Calculated properties

| Compound | Space group | Theory | Mean atomic volume [Å^3/atom] |
|---|---|---|---|
| monoclinic NbWSi4 (niobium tungsten silicide) | P2_1/m | GGA-PBE | 14 |
| NaLiTa2O6 | R3 | DFT-LDA | 11 |
| cubic Zr4Ni7Ge6 (zirconium nickel germanide) | Im-3m | GGA-PBE | 15 |
| normal spinel magnesium indium oxide | - | GGA-PBEsol | 13 |
| monoclinic Sn2S3Se | Pm | MACE-MPA-0+D3(BJ) (machine-learned potential) | 23 |
| tetragonal CaPd2As2 (calcium palladium arsenide) | P4/mmm | MACE-MPA-0 (machine-learned potential) | 19 |
| HfTa3 | Cmmm | GGA-PBEsol | 19 |
| ilmenite zinc metastannate | - | rigid-ion Morse (force field) | 11 |